Calculated properties

We ran rev-vdW-DF2 on NaAsSe₂ [Cc] and found that its density is 4.09 g/cm³ and its energy above competing phases is -21 meV/atom.

When SrAlGe [P6̄m2] is calculated with r2SCAN, the density is 4.07 g/cm³, the energy above competing phases is -2 meV/atom, the cohesive energy is 3.65 eV/atom and the states at Fermi level is 0.39 per eV per atom.

We ran PBE on ScV₂B₂O [Cmmm] and found that its density is 5.13 g/cm³, its cohesive energy is 6.48 eV/atom and its states at Fermi level is 0.60 per eV per atom.

We ran r²SCAN+D4 on As₄S₄·2H₂O [P1] and found that its density is 2.95 g/cm³.

We ran PBE on Re₃P [Cmcm] and found that its density is 17.35 g/cm³, its energy above competing phases is 149 meV/atom, its cohesive energy is 6.83 eV/atom and its states at Fermi level is 0.57 per eV per atom.

We ran PBE on Co5O8 [F-43m] and found that its density is 5.39 g/cm³, its energy above competing phases is 31 meV/atom, its cohesive energy is 4.84 eV/atom and its states at Fermi level is 0.99 per eV per atom.

When BiCmBr₆ [P3̄1c] is calculated with r²SCAN+rVV10, the density is 5.47 g/cm³, the energy above competing phases is 27 meV/atom and the cohesive energy is 3.36 eV/atom.

We ran r2SCAN on ZnAl2S4 [I41/a] and found that its density is 2.30 g/cm³ and its cohesive energy is 4.04 eV/atom. Experiment gives ZnAl2S4 (wurtzite, P63mc) a density of 2.63 g/cm³ (prepared at 1100 C, pycnometry).

When KAcTc2O6 [Fm-3m] is calculated with r²SCAN+rVV10, the density is 7.42 g/cm³ and the cohesive energy is 5.89 eV/atom.

When TaV2Si [P42/mmc] is calculated with r2SCAN, the density is 9.06 g/cm³, the cohesive energy is 5.86 eV/atom and the states at Fermi level is 1.10 per eV per atom.

When β-MnO₂ is calculated with r²SCAN+U+rVV10, the density is 5.25 g/cm³. In the lab, it shows a density of 5.08 g/cm³ (pyrolusite).

When KAl₂S₂I₃ [P1̄] is calculated with PBE, the density is 2.27 g/cm³, the energy above competing phases is 21 meV/atom and the cohesive energy is 3.28 eV/atom.

When CsNbF6 [Fm-3m] is calculated with PBE, the density is 2.30 g/cm³, the energy above competing phases is -200 meV/atom and the cohesive energy is 5.03 eV/atom.

We ran r2SCAN on Sr2LuTaO6 [R-3] and found that its density is 7.54 g/cm³, its energy above competing phases is 7 meV/atom and its cohesive energy is 6.77 eV/atom.

We ran PBE on FeCrVO7 [Pm] and found that its density is 1.50 g/cm³ and its cohesive energy is 5.42 eV/atom.

We ran PBE on tetragonal RbO₂ [I4/mmm] and found that its density is 3.15 g/cm³, its energy above competing phases is -64 meV/atom, its cohesive energy is 3.19 eV/atom and its states at Fermi level is 1.11 per eV per atom. In the lab, RbO2 (tetragonal, I4/mmm) shows a density of 3 g/cm³ (298 K).

When Pr4O4Se3 [Amm2] is calculated with PBE, the density is 6.24 g/cm³ and the energy above competing phases is -21 meV/atom. Experimentally, Pr4O4Se3 (phase not stated) has a density of 6.42 g/cm³ (directly measured density).

When La₃Rh₂Si₃ [Cmcm] is calculated with r2SCAN, the density is 6.55 g/cm³, the energy above competing phases is 93 meV/atom, the cohesive energy is 5.48 eV/atom and the states at Fermi level is 0.65 per eV per atom.

When Lu6Ni2Ga [Immm] is calculated with r2SCAN, the density is 10.20 g/cm³, the energy above competing phases is -15 meV/atom, the cohesive energy is 4.63 eV/atom and the states at Fermi level is 0.69 per eV per atom.

When Li₃CuZn₂In₂ [I4̄m2] is calculated with r2SCAN, the density is 5.77 g/cm³, the energy above competing phases is 119 meV/atom, the cohesive energy is 2.21 eV/atom and the states at Fermi level is 0.22 per eV per atom.

We ran r2SCAN on MgTi₆Al [P6̄m2] and found that its density is 4.05 g/cm³, its cohesive energy is 4.24 eV/atom and its states at Fermi level is 0.90 per eV per atom.

When γ-MnS is calculated with r²SCAN+rVV10, the density is 3.43 g/cm³, the energy above competing phases is 8 meV/atom and the cohesive energy is 4.37 eV/atom. As measured, MnS (P63mc) has a density of 3.248 g/cm³ (wurtzite). As measured, MnS (Fm-3m) has a cohesive energy of 773.7 kJ/mol, or 4.009 eV per atom (298 K).

We ran r2SCAN on CsK3Au4 [Pmm2] (no spin) and found that its density is 6.25 g/cm³ and its cohesive energy is 2.45 eV/atom.

We ran PBE on CePt2Be2 [P-3m1] and found that its density is 10.29 g/cm³, its energy above competing phases is 226 meV/atom, its cohesive energy is 5.14 eV/atom and its states at Fermi level is 1.11 per eV per atom.